Crystal; Space group; Method; Remark; Result
monoclinic Ga₄N₂PSb; #8; DFT (PBEsol); -; formation enthalpy -0.03 eV/atom
tetragonal CuGaCl₄; #82; DFT (r2SCAN); doubtful: it relaxed to a cell whose proportions differ from the given one's by over 8%; lowest ω_opt(Γ) (< 0 if imaginary) 55.18 1/cm